Calculated properties

[LAK] AsBa4Br2Cl3 in Imm2 (remark: doubtful: it includes the strain energy of another functional's geometry): energy of mixing from Ba4AsBr5 and Ba4AsCl5 in the Immm structure = 10.18 meV/atom